We ran r2SCAN on the (001) surface plane of Sc2Ti5O13 (Cmcm, #63) and found that its E_ads(CO) is -0.49 eV.